Simulation summary

PtAlSi (F4̄3m, #216) | DFT (r2SCAN) | theoretical density: 8.52 g/cc | E_hull (compound itself excluded from the hull): -30 meV/atom | cohesive energy (E_coh): 5.44 eV atom⁻¹ | electronic density of states at the Fermi level N(EF): 0.30 per eV per atom
Ag₃TaTe₄ (P4̄3m, #215), temperature: 300 | r²SCAN+rVV10 | lattice thermal conductivity κL in the c direction at 300 K from the phonon BTE with the r2SCAN functional: 2.18 W/(m K)
Mg₅In₂Ga (I4/mcm, #140), (321) slab | DFT (r2SCAN) | surface energy: 0.64 J m⁻²
BiCrMoO6 (Pna21) | r²SCAN+U | theoretical density: 6.91 g/cc | E_hull (compound itself excluded from the hull): 16 meV/atom
Hf₈Tl₃PbC₄ (Pmm2, #25) | phonons alone in r²SCAN, at 300 K | electron mean free path λ at 300 K (r2SCAN): 17.0 nm
BaLaScTaO₆ (F4̄3m, #216) | r²SCAN, from the Fermi surface | ⟨ħω_p⟩: 2.88 eV
BaAs₂O₆ (P3̄1m, #162) | hybrid DFT (HSE06) | computed direct band gap: 5.76 eV
NbAl₃B₈ (P6/mmm, #191) | anisotropic Eliashberg theory in r²SCAN | anisotropic Eliashberg Tc (r2SCAN): 3.5 K
Cu₂(NH₃)₄SO₄ (P4̄2₁c, #114) | r²SCAN+U | net magnetic moment μ: 0.00 μB per atom
TaSiP (P4/nmm), spin-orbit: if heavy | the Boltzmann equation for a metal (r²SCAN, scaled by Ziman's formula, with PBEsol's spin-orbit correction) | electrical resistivity due to phonon scattering at 77 K in the Ziman approximation, using r2SCAN with any correction for spin-orbit interaction: 6.18 μΩ cm
RaNbO₃ (P6₃/mmc, #194) | DFT (r2SCAN) | theoretical density: 8.06 g/cc | E_hull (compound itself excluded from the hull): 39 meV/atom | cohesive energy (E_coh): 6.26 eV atom⁻¹
AlIr₂V₃O₁₂ (Imm2, #44), temperature: 300, grain: 50 | r²SCAN+U | four-phonon scattering fraction for heat-carrying modes at 300 K from the Boltzmann transport equation with r2SCAN+U: 2.0 % | Λ50 (r2SCAN+U phonon BTE, 300 K): 174.3 nm
OsInGa2 (P-421m), temperature: 300, bands: hse06, carriers: holes, doping: 19 | AMSET without the carriers' screening of phonons (r²SCAN's bands fitted to HSE06's, with spin-orbit coupling) | AMSET thermopower at 300 K for 10¹⁹ cm⁻³ hole doping: 327 μV/K | p-type PF_max (AMSET, 300 K): 20.2 μW/(cm K²) | AMSET best-axis power factor S²σ at optimal hole doping at 300 K: 27.4 μW/(cm K²) | AMSET p-type PF_best/PF_worst at 300 K and the optimal doping for the best axis: 1.7 | peak p-type ZT at 300 K with an assumed lattice thermal conductivity: 0.48
CuBe₂AlTe₄ (I4̄, #82), (100) slab | DFT (r2SCAN) | surface energy: 0.92 J m⁻²
Ga₂Ti₆O₁₃ (C2/m, #12) | DD-r²SCANH with spin-orbit coupling | computed energy gap: 3.14 eV
Rb₃MoO₄ (P2₁/c, #14) | r²SCAN+U | formation energy: -1.95 eV atom⁻¹
Cd₂In₆Sn₂AsP₉ (P1, #1), (013̄) slab | r²SCAN+rVV10 | surface energy: 0.84 J m⁻²
NaHf(CN₂)N (Cmme, #67) | DFT (r2SCAN) | electron density-of-states effective mass: 0.62 m₀ | hole DOS mass: 2.07 m₀ | minimum energy separation to the next conduction band for states near the CBM: 1.48 eV | lightest principal electron mass: 0.40 m₀ | effective electron mass mn* in the direction of largest mass: 0.91 m₀ | energy separation between the CBM and the opposite-spin conduction band edge: 0.00 eV
GaP (P4₂/mnm, #136), temperature: 300, bands: hse06, carriers: holes, doping: 19 | strained cells' levels (r²SCAN, without spin-orbit coupling) | hole deformation potential: 2.2 eV
Pd₃S₂ (R32, #155), (101̄4) slab | DFT (r2SCAN) | surface energy: 0.62 J m⁻²
MoSCl (F4̄3m, #216) | r²SCAN+rVV10 | net magnetic moment μ: 0.00 μB per atom
Ti₂SnC MAX phase (P6₃/mmc, #194), (101̄1) slab | DFT-PBEsol | surface energy: 1.92 J m⁻²
BiRh₃S₆ (P3̄1c, #163), temperature: 900, bands: hse06, carriers: holes, doping: 19 | strained cells' stresses (r²SCAN+rVV10) | AMSET input longitudinal modulus: 125 GPa
LiZr₃TaN₆ (Ia3̄, #206) | DFT (r2SCAN) | modulus of elasticity in shear: 117 GPa | Young's modulus of elasticity: 298 GPa